According to DFT-r2SCAN, hexagonal CoYP (space group No. 194) has an unscreened Drude plasma frequency ħω_p of 4.28 eV, a lowest principal unscreened plasma frequency of 1.76 eV, an energy of the lowest plasmon mode of 17.35 eV, a localised surface plasmon Q factor (−ε<sub>1</sub>/ε<sub>2</sub>) for 633 nm light of 0.46, a solar absorptance at zero transmittance of 43 % and a fraction of daylight transmitted by a 10-nm-thick film of 43 %.
According to DFT-r2SCAN, orthorhombic Cu<sub>4</sub>ScY (space group No. 71) has an incompressibility of 93 GPa.
According to DFT-r2SCAN, Ca2PdGe (space group P21/m) has a 400–700 nm absorption cross section per volume of a sphere in water in the small-particle limit of 23 μm²/μm³ and a 700–1350 nm absorption cross section per volume of a sphere in water in the small-particle limit of 4.1 μm²/μm³.
At the r2SCAN+rVV10 shifted to the HSE06 gap level, monoclinic C<sub>4</sub>H<sub>4</sub>CoN<sub>2</sub>O<sub>10</sub>V<sub>4</sub> (space group No. 11) shows an absorption threshold for vertical transitions at α = 10 μm⁻¹ of 1.67 eV and an ideal solar conversion efficiency of a 0.5 micron thick PV cell without phonon-assisted absorption of 29.0 %.
According to DFT-r2SCAN, orthorhombic Co<sub>3</sub>TaB<sub>2</sub> (space group No. 74) has a ρλ along the worst axis of 35.3 ×10⁻¹⁶ Ω m².
According to DFT-r2SCAN, monoclinic Ru<sub>5</sub>Mn<sub>2</sub> (space group No. 15) has a maximum sphere-projected spin moment of 3.30 μ_B and a ΔE (lowest non-altermagnetic order minus lowest altermagnetic order) of -86 meV per magnetic atom.
At the r2SCAN+U level, trigonal CrAlAsO<sub>6</sub> (space group No. 163) shows an Al 3p projected DOS at the Fermi level (states/eV per Al atom) of 0.009, a Cr 3d projected DOS at the Fermi level (states/eV per Cr atom) of 0.48, an As 4s projected DOS at the Fermi level (states/eV per As atom) of 0.002, an As 4p projected DOS at the Fermi level (states/eV per As atom) of 0.005 and an O 2p projected DOS at the Fermi level (states/eV per O atom) of 0.24.
At the DFT-r2SCAN level, orthorhombic Sn<sub>2</sub>Ti<sub>5</sub>Sb (space group No. 55) shows an electronic DOS at the Fermi energy of 0.61 per eV per atom.